DFT results

Crystal	Symmetry	System	Method	Maximum host-atom displacement [Å]
hexagonal PdPtLa₂P₂	P6̄m2	neutral hydrogen at an interstitial site (Hᵢ), cell size N_atoms = 24	r²SCAN	0.114